First-principles data

## LN-type SnZnO3
r²SCAN+rVV10 results
formation energy: -1.81 eV per atom

## TaSi2 (I4/mmm)
r2SCAN results
formation energy: -0.38 eV per atom
experiment: TaSi2 (P6222): formation enthalpy = -119.3 kJ/mol (298 K)

## Ga3Ni3Ge4 (Im-3m)
r2SCAN results
formation energy: -0.13 eV per atom

## WGe2 (I4/mmm)
r²SCAN+rVV10 results
formation energy: 0.09 eV per atom

## Cd2(PO4)(OH) (P21/m)
r²SCAN+rVV10 results
formation energy: -1.81 eV per atom

## RbVO8I2 (P-1)
r2SCAN results
formation energy: -1.22 eV per atom

## Ti4Co2Ga16H (I4mm), no spin
r2SCAN results
formation energy: -0.27 eV per atom

## AlSi34BC34N2 (P3m1)
r2SCAN results
formation energy: -0.32 eV per atom

## MnSb2O6 (P-31m)
r²SCAN+U results
formation energy: -1.76 eV per atom

## RuCaSi (P4/nmm)
r²SCAN+rVV10 results
formation energy: -0.70 eV per atom

## Ni3Sc (Pmmn)
r2SCAN results
formation energy: -0.33 eV per atom

## Al6UTh (Fm-3m)
PBE results
formation energy: -0.21 eV per atom

## Bi2Si3As2O12 (I213)
r2SCAN results
formation energy: -2.11 eV per atom

## TbNa3Cl6 (P-3c1)
r²SCAN+rVV10 results
formation energy: -2.36 eV per atom

## 1T-Nb2CS2 (P-3m1)
rev-vdW-DF2 results
formation energy: -0.99 eV per atom

## ScLaSb (I4/mmm)
r²SCAN+rVV10 results
formation energy: -1.05 eV per atom

## Pt2EuLiP2 (P-3m1)
r2SCAN results
formation energy: -1.01 eV per atom

## Ru2Mg2U (I4/mmm)
r2SCAN results
formation energy: -0.21 eV per atom

## TbCoGe3 (Cmmm)
r2SCAN results
formation energy: -0.52 eV per atom

## CdInBr3 (Pnma)
HSE06 results
formation energy: -0.90 eV per atom

## VTaCs2O6 (P21)
r2SCAN results
formation energy: -2.71 eV per atom

## NaGaH2 (P3121)
r2SCAN results
formation energy: -0.19 eV per atom

## CuI (P-3m1)
HSE06+D3 results
formation energy: -0.26 eV per atom
experiment: CuI (F-43m): formation enthalpy = -67.8 kJ/mol (298.15 K)

## calcite-type AlBO3
r²SCAN+rVV10 results
formation energy: -3.01 eV per atom

## MgAgAs-type SnAuLu
r²SCAN+rVV10 results
formation energy: -0.89 eV per atom

## Ga2Pd5Zr (I4/mmm)
r2SCAN results
formation energy: -0.73 eV per atom

## Na2ThH6 (P-62m)
r2SCAN results
formation energy: -0.41 eV per atom

## Ir2KSiB (I4mm)
r2SCAN results
formation energy: -0.44 eV per atom

## TbNaCl4 (P-1)
r²SCAN+rVV10 results
formation energy: -2.53 eV per atom

## BaNd2PdO5 (P4/mbm)
r2SCAN results
formation energy: -2.88 eV per atom

## B1 HfN
r2SCAN results
formation energy: -1.88 eV per atom
experiment: formation enthalpy = -88.2 kcal/mol (B1, 298 K)

## BaReOsP2 (I-4m2)
r2SCAN results
formation energy: -0.71 eV per atom